Simulation summary

Ti2HfN2(010) surface in Immm, film 6.1 angstroms in thickness by HSE => DOS within ~0.2 eV of EF 0.326 states/eV per atom
TiNi4 in I4/m by WC => DOS within ~0.2 eV of EF 1.293 states/eV per atom
Pd2Au8Ag in C2/m, (100) surface, 14.0 Å film by HSE (remark: doubtful) => DOS within ~0.2 eV of EF 0.271 states/eV per atom
SnInAg in F-43m by WC => DOS within ~0.2 eV of EF 0.399 states/eV per atom, average band velocity magnitude at EF 11.87 10⁵ m/s, Voigt–Reuss–Hill shear modulus 12.46 GPa, E_Hill 35.05 GPa, stiffness matrix element C11 78.37 GPa, stiffness matrix element C12 54.86 GPa
Ga4CuRh3(100) surface in I4/mmm, film 4.0 angstroms in thickness by HSE => DOS within ~0.2 eV of EF 0.349 states/eV per atom
In3Zn2(100) surface in P4/mbm, film 14.4 angstroms in thickness by LDA => DOS within ~0.2 eV of EF 0.375 states/eV per atom
Mn4FeNi5 in P4/mmm, (110) surface, 7.7 Å film by GGA-PBEsol => DOS within ~0.2 eV of EF 0.781 states/eV per atom, spin polarisation of the electronic states near the Fermi level -31.91 %, highest spin magnetic moment among all atomic sites 3.825 Bohr magnetons
PdV5(110) surface in C2/m, film 11.4 angstroms in thickness by GGA-PBEsol => DOS within ~0.2 eV of EF 0.995 states/eV per atom